DFT results

Crystal  Case  Method  Proportion of N 2p character in the vertically ionised molecular orbital [%]  Proportion of Se 4p character in the vertically ionised molecular orbital [%]  Proportion of H 1s character in the vertically ionised molecular orbital [%]  Root-mean-square orbital radius r_rms of the electron removed by vertical ionization [angstrom]
gaseous Se(NHMe)(NEtMe)  name: (ethylmethylamido)(methylamido)selenium  ωB97M-V//ωB97X-D3(BJ)  54  30  11  1.9